Simulation summary

formula  system  functional  remark  acidity constant pK_a at 25 °C  standard Gibbs energy of reaction (Δ_rG°) at 25 °C [kJ mol⁻¹]
aqueous equilibrium [Si(C2H3O2)(OH)4]⁻ ⇌ [SiO2(C2H3O2)(OH)]²⁻ + H2O + H⁺  ligand, in any protonation state: acetate  ωB97M-V/SMD//B3LYP-D4 with 12 explicit outer waters  this method missed its lab check; the method's mean absolute error on like measurements is 1.6 log units  10.8  61.9